Computed values

Calculations on tetragonal Hf2NbTe2 (#139) with r2SCAN+D4 yield a volume per atom of 24.4 Å³/atom.
With r²SCAN, we obtain for monoclinic Hg2RhTaO6 (#5) a theoretical smallest direct gap of 1.02 eV.
Calculations on γ-palladium(II) chloride (#14) (start: r²SCAN) with G₀W₀@r2SCAN yield a smallest direct energy gap from single-shot GW with r²SCAN orbitals and eigenvalues of 2.37 eV and a r2SCAN-based G0W0 direct–fundamental gap difference of 0.33 eV.
Calculations on triclinic S8I (#2) with r2SCAN+D4 yield a theoretical band gap of 2.21 eV.
Calculations on chalcopyrite AgInSe2 (I-42d) with r2SCAN+rVV10 yield a shear modulus G of 12 GPa and a tensile modulus of 34 GPa.
With r²SCAN, we obtain for monoclinic AlRuO4 (#14) a ρ of 5.43 g/cm3, an E_hull (compound itself excluded from the hull) of 7 meV atom⁻¹ and an atomization energy per atom of 5.53 eV/atom.
Calculations on tetragonal In2TiBr6 (#128) with HSE yield a theoretical smallest direct gap of 1.89 eV.
Calculations on tetragonal Sr2MnTcO6 (#87) with r2SCAN+U yield a volume per atom of 12.1 Å³/atom.
With r2SCAN+rVV10, we obtain for monoclinic CsAs4O6F (#12) a ρ of 4.34 g/cm3, an E_hull (compound itself excluded from the hull) of 5 meV atom⁻¹ and an atomization energy per atom of 4.15 eV/atom.
Calculations on tetragonal AgO2 (#136) with GGA-PBE yield a ΔHf of 0.33 eV/atom.
With r2SCAN+rVV10, we obtain for K2YBiSe4 (P2/m) a net spin moment of 0.00 μB per atom.
With GGA-PBE, we obtain for tetragonal cadmium diphosphide (#98) a net spin moment of 0.00 μB per atom.
With r2SCAN+rVV10, we obtain for orthorhombic Tl2Hg3Se4 (#21) a ρ of 8.72 g/cm3, an E_hull (compound itself excluded from the hull) of 124 meV atom⁻¹ and an atomization energy per atom of 2.18 eV/atom.
Calculations on trigonal La4O5Se (#164) with GGA-PBE yield a ΔHf of -3.23 eV/atom.
Calculations on trigonal InHfTaO6 (#149) with HSE yield a theoretical band gap of 4.88 eV.
With r2SCAN+U+rVV10, we obtain for monoclinic CrVICl3 (#15) a highest magnetic moment on any atom of 3.40 μB, a μ_0M_s of 0.00 T and an energy of the lowest non-ferromagnetic order relative to the ferromagnetic state of -39 meV per magnetic atom.
With B3LYP, we obtain for rhombohedral CuNbF6 (#148) a volume per atom of 18.1 Å³/atom.
With HSEsol, we obtain for trigonal Cu2MgSe2 (#164) a net spin moment of 0.00 μB per atom.
With HSE, we obtain for cubic Rb2KLuF6 (#225) a theoretical smallest direct gap of 7.98 eV.
With r²SCAN, we obtain for hexagonal YBeAl (#194) a volume per atom of 19.1 Å³/atom.
Calculations on monoclinic CaNi3O6 (#12) with r2SCAN+U yield a volume per atom of 11.4 Å³/atom.
Calculations on PtTeCl (P21/c) with r2SCAN+D4 yield a ρ of 7.89 g/cm3 and an E_hull (compound itself excluded from the hull) of 241 meV atom⁻¹.
Calculations on hexagonal RaV2F6 (#194) with r2SCAN+U yield a theoretical band gap of 2.93 eV.
With HSE, we obtain for orthorhombic NaCuTiSe3 (#63) a theoretical smallest direct gap of 0.22 eV and a ρ of 4.97 g/cm3.